Simulation summary

With r2SCAN ΔSCF on r2SCAN+rVV10 geometries, we obtain for a C atom (in C12H29O4Zr; bonded to H, O and 2 C; C-O 1.40 Å, C-C 1.52 Å; one of 3 alike) of reacted Zr(OiPr)4 (turned into C12H29O4Zr (with H from the slab, on O)) on silanol-terminated SiO$_2$ (α-cristobalite, (101) face) with 4.9 single ≡Si–OH sites per nm² (coverage 0.61 per nm²) (remark: not checked against measurements; other products may be lower) a core-level C 1s binding-energy shift (relative to C bonded to H, O and 2 C in gaseous Zr(OiPr)4) of -0.36 eV, an initial-state part of the C 1s shift (relative to C bonded to H, O and 2 C in gaseous Zr(OiPr)4) of 0.18 eV and a final-state (screening) part of the C 1s shift (relative to C bonded to H, O and 2 C in gaseous Zr(OiPr)4) of -0.54 eV.

With HSE06 ΔSCF on r2SCAN+rVV10 geometries, we obtain for a C atom (bonded to N and 3 C) of intact adsorbed tBuNH2 on HfO$_2$($\bar{1}$11) (monoclinic, hydroxylated, 2.3 terminal OH nm⁻² + 2.3 bridging OH nm⁻²) (coverage 0.76 per nm²) (remark: not checked against measurements) a core-level C 1s binding-energy shift (relative to C bonded to N and 3 C in gaseous tBuNH2) of -0.18 eV.